Calculated properties

Compound & Case & Functional & Remark & Result \\
\hline
reaction Me-amd* + HI* → HMe-amd* + I* on Ru(0001) & HMe-amd: N,N'-dimethylacetamidine, Me-amd: N,N'-dimethylacetamidinate & harmonic transition-state theory on r²SCAN+rVV10//rev-vdW-DF2 & the same calculation in rev-vdW-DF2 missed its lab check on barriers & log10 of the forward rate constant in s⁻¹ (200 °C, per site at unit coverages) 9.9; log10 of the forward rate constant in s⁻¹ (300 °C, per site at unit coverages) 10.1; log10 of the forward rate constant in s⁻¹ (400 °C, per site at unit coverages) 10.2; log10 of the backward rate constant in s⁻¹ (300 °C, per site at unit coverages) -6.0 \\
MoOF$_3$(ads) → MoOF$_2$(ads) + F(ads) on the Mo(321) surface & - & harmonic transition-state theory on optB88-vdW//rev-vdW-DF2 & the same calculation in rev-vdW-DF2 missed its lab check on barriers & log10 of the forward rate constant in s⁻¹ (200 °C) 12.4; log10 of the forward rate constant in s⁻¹ (300 °C) 12.5; log10 of the forward rate constant in s⁻¹ (400 °C) 12.6; log10 of the backward rate constant in s⁻¹ (300 °C, per site at unit coverages) 5.6 \\